First-principles data

bixbyite In2O3 (Ia-3), Cu on In's site, S6-symmetric In site, charge +2 by DFT-PBEsol (remark: sensitive to a small gap between the defect's levels) → Cu–O bond-stretching force constant (6 nearest O neighbours) 4.1 eV/Å²